compound & symmetry & system & functional & remark & ΔE$_{sub}$ [eV] \\
\hline
Bi$_{2}$Sb$_{2}$Se$_{3}$Te$_{3}$ & - & I$_{Se}$ defect (3-fold site) in a sheet, 1 in 6 & PBEsol+D3 & doubtful: it includes the strain energy of another functional's geometry & -0.1 \\
MgTi3C & Pm-3m & Sn substituting for Mg, 1 in 8 & PET-OMAD-S (machine-learned potential) & - & -1.8 \\
hexagonal CuY$_{3}$SiS$_{7}$ & P6$_{3}$ & Cl$_{S}$ defect (site 1 of 3), 1 in 28 & GGA-PBEsol & - & 1.0 \\
K2HF & P4/mmm & Cs substituting for K (next to 4 F and 2 H), 1 in 16 & MACE-MPA-0+D3(BJ) (machine-learned potential) & - & 0.3 \\
cubic GaCo$_{2}$Ir & F-43m & Zn$_{Co}$ defect (next to 4 Co and 4 Ir), 1 in 16 & optPBE-vdW & doubtful: it includes the strain energy of another functional's geometry & -0.4 \\
orthorhombic Al$_{4}$Co$_{2}$TaTi & Pmm2 & Nb$_{Ta}$ defect, 1 in 4 & r2SCAN meta-GGA & - & -0.2 \\
Mg4CuO5 & I4/mmm & Sb substituting for Cu, 1 in 5 & r2SCAN meta-GGA & - & 0.1 \\
rhombohedral GeSb$_{2}$Te$_{4}$ & R3m & Si$_{Ge}$ defect, 1 in 4 & rev-vdW-DF2 & - & 0.5 \\
orthorhombic SnCa$_{2}$O$_{4}$ & Imma & substitutional vanadium on the tin site, 1 in 4 & GGA-PBEsol & - & -1.6 \\
tetragonal AgCuIn₂Te₄ & I4̄2m, no. 121 & Zn incorporated on the Ag sublattice (Zn_Ag), 1 of 4 replaced & vdW-DF3-opt2 & doubtful: it includes the strain energy of another functional's geometry & -0.1 \\
monoclinic GaIn$_{3}$S$_{4}$ & P2/m & Se$_{S}$ defect (site 1 of 4), 1 in 16 & r2SCAN meta-GGA & - & 0.2 \\
MgSiO$_{3}$ post-perovskite & Cmcm & Pt$_{Si}$ defect, 1 in 6 & vdW-DF-cx & doubtful: it includes the strain energy of another functional's geometry & 6.8 \\
hexagonal CuNiCo$_{4}$ & P-6 & Mn$_{Cu}$ defect, 1 in 6 & vdW-DF2 & doubtful: it includes the strain energy of another functional's geometry & -0.3 \\
monoclinic Al$_{2}$In$_{3}$AsSb$_{4}$ & C2 & Si$_{Sb}$ defect (site 3 of 4), 1 in 12 & PET-MAD-S 1.6 (machine-learned potential) & - & 1.1 \\
rhombohedral Sb$_{2}$Se$_{2}$Te & R3m & Cl$_{Te}$ defect, 1 in 7 & r2SCAN+D3(BJ) & - & -0.3 \\
Fe3Al & Fm-3m & Ti substituting for Al, 1 in 8 & r2SCAN meta-GGA & doubtful & -0.2 \\
Ba6NiCu & P-31c & Au substituting for Ni, 1 in 4 & PET-OMat-S (machine-learned potential) & - & -1.6 \\
BaCuAs & I41md & P substituting for As, 1 in 10 & GGA-PBEsol & - & 0.0 \\
BaPt2Ga2 & I4/mmm & La substituting for Ba, 1 in 5 & HSE06 hybrid DFT & doubtful: it includes the strain energy of another functional's geometry & -0.9 \\
TlSe-type InGaTe2 & I4/mcm & Be substituting for Ga, 1 in 8 & r2SCAN meta-GGA & - & 0.5 \\
tetragonal Hg$_{3}$SnS$_{4}$ & I-42m & In$_{Sn}$ defect, 1 in 4 & GGA-PBEsol & - & -0.5 \\
trigonal NaCsPH & P3m1 & Mg$_{Na}$ defect, 1 in 9 & PBEsol+D3(BJ) & doubtful: it includes the strain energy of another functional's geometry & 0.8 \\
monoclinic Ga$_{4}$P$_{2}$AsSb & Pm & Si$_{As}$ defect, 1 in 4 & HSE06 hybrid DFT & doubtful & 1.6 \\
monoclinic Al$_{5}$InSb$_{6}$ & Pm & Ge$_{Sb}$ defect (site 6 of 6), 1 in 12 & r2SCAN meta-GGA & - & 1.1 \\